AM05 gives Pd2Ni2GeSi3 [Pm] (+3% biaxial strain in the (001) plane) a density of states within about 0.2 eV of the Fermi energy of 0.276 states/eV per atom, a ΔE vs. the undeformed cell of 15.12 meV/atom and an average in-plane stress (tensile positive) of 5.958 GPa.
DFT (LDA) predicts that intermetallic Fe2PtNi [Cmmm] (under uniaxial strain of -1% in the [001] direction) has a density of states within about 0.2 eV of the Fermi energy of 0.706 states/eV per atom, an average band velocity magnitude at EF of 3.833 10⁵ m/s, a DOS spin polarization near EF of -36.76 % and a max. atomic spin moment ms of 2.658 μ_B.
PBE+D4 gives Na2CuSbO4 [P-6m2] a density of states within about 0.2 eV of the Fermi energy of 0.243 states/eV per atom.
DFT-PBE predicts that chromium niobium nitride (CrNbN2) [R-3m] (10 GPa) has a density of states within about 0.2 eV of the Fermi energy of 0.488 states/eV per atom, an average band velocity magnitude at EF of 5.099 10⁵ m/s, a DOS spin polarization near EF of -5.14 % and a max. atomic spin moment ms of 1.955 μ_B.